Simulation summary

Cd6BeS3Te4 (space group R3m), at 4 GPa
functional: HSE06
relative volume change: -6.813 %

Pb4SnS3Se2 (space group I4/mmm), at 2 GPa
functional: r²SCAN
relative volume change: -3.338 %